Calculated properties

According to HSE06, Mg on Zr's site in monoclinic ZrO2 (space group P21/c) (net spin 1 μB at charge -1 and 0 μB at charge -2) (remark: one charge is never the lowest (negative U); such energies were too low in their lab check) has a vertical PL energy, conduction band electron captured by the defect at q = -1 of 2.82 eV.
At the DD-r²SCAN level, the H_{i}-Ta_{Hf} complex in baddeleyite-type hafnium oxide (total magnetic moment 0 μB for q = 0 and 1 μB for q = -1) (remark: the host also self-traps holes; such values missed their lab check) shows an Eem for hole capture at q = -1 (vertical, if radiative) of 4.46 eV and a vertical photoionisation energy for hole release from charge state 0 of 6.32 eV.